Formula; Symmetry; System; Theory; Result
SnIn2GeP4; Fmm2; -3% biaxial strain in the (001) plane; r²SCAN; calculated band gap 0.0 eV
C12H12N2Te2; P-1; at 2 GPa; r2SCAN+rVV10; mean electron mass 0.86 m_e
AgCu8; C2/m; -; MACE-MPA-0 (machine-learned potential); energy relative to the P-31m structure -6.12 meV/atom
copper cadmium chloride Cu2CdCl4; I-42m; -; HSE06; calculated smallest direct gap 2.515 eV